Compound & Case & Method & Remark & Result \\
\hline
Si-C bond of SiF3-CH2Cl cleaved by water in aqueous solution (a cluster model of an as-made or plasma-treated low-k film) & associative mechanism, in pure water, 3 extra water molecules treated explicitly & ωB97M-V/C-PCM//B3LYP-D4 & this method missed its lab check & ΔG of the first intermediate (adduct) vs. separated reactants at 25 °C 17.9 kJ mol⁻¹; ΔG of the second intermediate vs. separated reactants (adduct, 25 °C) 26.2 kJ mol⁻¹; relative Gibbs free energy G_rel of TS3 versus separated reactants, Si-C bond breaking and H transfer, 25 °C 140.3 kJ mol⁻¹; Gibbs energy ΔG of the post-reactive complex relative to the reactants at infinite separation (25 °C) -83.9 kJ mol⁻¹ \\
aq. Cl2 oxidation of In(OH)2(H2O)-AsH2 (In-As bond, InAs cluster model) & reactants plus 3 explicit H2O, etchant conc. 1 M, multistep oxidative route & PBE0-D3(BJ)/SMD//B3LYP-D4 & this method missed its lab check; includes the metal's uptake of water; the metal may hold too few waters & Gibbs energy of the first intermediate relative to the separated reactants (with the bond whole and a new group other than water on the metal after the oxidant has split, 25 °C) -246.4 kJ/mol; Gibbs energy of the second intermediate relative to the separated reactants (with the bond whole and a new group other than water on the metal after the oxidant has split, 25 °C) -242.1 kJ/mol \\
reaction of H3PO4 with InCl2(H2O)–AsH2 (model compound for InAs) that cleaves the In–As linkage in aqueous solution & 1 M etchant, 3 more waters treated explicitly, bond from the metal to the incoming group forms first & r2SCAN-D4/SMD//B3LYP-D4 & this method missed its lab check; includes the metal's uptake of water; the metal may hold too few waters & Gibbs free energy of the first intermediate (bond intact, new non-water ligand on the metal) relative to the separated reactants at 25 °C -17.2 kJ mol⁻¹; ΔG‡ of TS2 (2 H transfers) measured from the separated reactants at 25 °C 44.6 kJ mol⁻¹ \\
attack of HF and H3O⁺ on the P-O bond of the phosphosilicate-glass model cluster PO(OH)2-OPO(OH)2 in water, cleaving that bond & microsolvated by 3 additional H2O, c(preassociated etchant) = 1 mol/L, associative path & LC-ωPBE-D3(BJ)/SMD//B3LYP-D4 & this method missed its lab check & ΔG of the first intermediate (adduct) vs. separated reactants at 25 °C 35.2 kJ mol⁻¹ \\
the aqueous cleavage of the Si-O bond of Si(OH)F2-OSiH3 (a cluster model of SiO2) by H3PO4 & 3 further explicit waters, etchant at 1 mol/L, associative path & r2SCAN-D4/SMD//B3LYP-D4 & this method missed its lab check & ΔG of the first intermediate (adduct) vs. separated reactants at 25 °C 14.6 kJ mol⁻¹; Gibbs energy ΔG of the post-reactive complex relative to the reactants at infinite separation (25 °C) 17.8 kJ mol⁻¹ \\
cleavage of the Si–O bond by aqueous HF2⁻ in the SiF3-OSi(OH)F2 cluster model of SiO2 & 3 additional explicit water molecules, 1 M etchant, associative mechanism & ωB97M-V/SMD//B3LYP-D4 & this method missed its lab check & ΔG of the first intermediate (adduct) vs. separated reactants at 25 °C -48.0 kJ mol⁻¹ \\
aqueous cleavage of the Si-H bond of SiH(CH3)2-H (a cluster model of hydrogen-rich SiC or SiCO) by F⁻ & 3 additional explicit water molecules, 1 M etchant, associative mechanism & ωB97M-V/SMD//B3LYP-D4 & this method missed its lab check; a structure keeps a stray imaginary mode & ΔG of the first intermediate (adduct) vs. separated reactants at 25 °C 83.5 kJ mol⁻¹ \\
combined attack of HF and H3O⁺ on a Si(NH2)3-N(CH3)SiH3 cluster representing SiCN with Si–N bond rupture in aqueous medium & microsolvated by 3 additional H2O, c(preassociated etchant) = 1 mol/L, associative path & r2SCAN-D4/SMD//B3LYP-D4 & this method missed its lab check & ΔG of the first intermediate (adduct) vs. separated reactants at 25 °C -53.8 kJ mol⁻¹; ΔG‡ of TS2 (2 H transfers) measured from the separated reactants at 25 °C -56.5 kJ mol⁻¹; ΔG of the second intermediate vs. separated reactants (adduct, 25 °C) -100.6 kJ mol⁻¹; free energy of adduct intermediate IM3 with respect to the isolated reactants at 25 °C -99.3 kJ mol⁻¹ \\
aq. H2O2 oxidation of Ge(SiH3)(OH)2-SiH3 (Ge-Si bond, SiGe cluster model) & reactants plus 6 explicit H2O, etchant conc. 1 M, multistep oxidative route & r2SCAN-D4/SMD//B3LYP-D4 & this method missed its lab check & Gibbs energy at 25 °C of intermediate 1 (bond not yet cleaved) with respect to the infinitely separated reactants 65.1 kJ mol⁻¹; relative free energy of the second intermediate (reference: separated reactants), bond not yet broken, 25 °C 41.8 kJ mol⁻¹; Gibbs free energy of INT3 relative to separated reactants (bond broken, nothing in its place, 25 °C) 32.8 kJ mol⁻¹; Gibbs energy of the fourth transition state relative to the separated reactants (Ge-O forms, O-O breaks and 2 H transfers, 25 °C) 49.3 kJ/mol \\
cleavage of the Si–Ge bond by aqueous HF2⁻ in the SiF3-Ge(SiH3)3 cluster model of SiGe & 3 additional explicit water molecules, 1 M etchant, associative mechanism & ωB97M-V/C-PCM//B3LYP-D4 & this method missed its lab check & ΔG of the first intermediate (adduct) vs. separated reactants at 25 °C -13.9 kJ mol⁻¹; relative Gibbs energy of TS2 (Si-F formation and H transfer, 25 °C, separated reactants = 0) 4.4 kJ mol⁻¹; ΔG of the second intermediate vs. separated reactants (adduct, 25 °C) -8.1 kJ mol⁻¹; relative Gibbs energy of TS3 (Si-Ge scission, 25 °C, separated reactants = 0) 8.2 kJ mol⁻¹; Gibbs energy at 25 °C of the third reaction intermediate (bond broken, new group bonded to the center) minus that of the separated reactants -16.4 kJ mol⁻¹; ΔG(TS4) vs. separated reactants (H transfer, 25 °C) -16.1 kJ mol⁻¹ \\
the aqueous cleavage of the In-P bond of In(OH)2(H2O)-PH2 (a cluster model of InP) by HBr & 3 further explicit waters, etchant at 1 mol/L, its parts already together, a path on which the metal first binds the new group & ωB97M-V/C-PCM//B3LYP-D4 & this method missed its lab check; includes the metal's uptake of water; the metal may hold too few waters & Gibbs free energy of the first intermediate (bond intact, new non-water ligand on the metal) relative to the separated reactants at 25 °C -93.3 kJ mol⁻¹; ΔG‡ of TS2 (3 H transfers) measured from the separated reactants at 25 °C 9.7 kJ mol⁻¹; second-intermediate free energy referenced to the free reactants (bond not yet broken, entering group other than water bonded to the metal, 25 °C) -51.9 kJ mol⁻¹ \\
aqueous cleavage of the Ge-O bond of Ge(GeH3)3-OH (a cluster model of germanium) by HF2⁻ & 3 additional explicit water molecules, 1 M etchant, associative mechanism & ωB97M-V/C-PCM//B3LYP-D4 & this method missed its lab check & ΔG of the first intermediate (adduct) vs. separated reactants at 25 °C 37.7 kJ mol⁻¹; ΔG of the second intermediate vs. separated reactants (adduct, 25 °C) 25.3 kJ mol⁻¹ \\
reaction of H3PO4 with SiF3–OSi(OSiH3)3 (model compound for SiO2) that cleaves the Si–O linkage in aqueous solution & 3 additional explicit water molecules, 1 M etchant, associative mechanism & r2SCAN-D4/SMD//B3LYP-D4 & this method missed its lab check & ΔG of the first intermediate (adduct) vs. separated reactants at 25 °C -0.2 kJ mol⁻¹ \\